Simulation summary

amorphous InGaZnO4 cooled from the melt at 3 K/ps, O atom (bonded to 3 Ga; 3.73 Å from the defect) at interstitial H (charge -1; as a hydroxyl; nearest metals Ga at 2.4 Å, Zn at 2.5 Å, Ga at 2.5 Å, Zn at 2.7 Å and Zn at 2.8 Å) / LAK on r²SCAN geometries (remark: such values missed their lab check; a learned potential made the glass; it may ionize in a larger cell; metals trap two of the electrons, and in HSE06 such forms are almost never as stable as charge +1; includes a lasting rearrangement of the glass) / ¹⁷O quadrupolar coupling constant C_Q: 4.93 MHz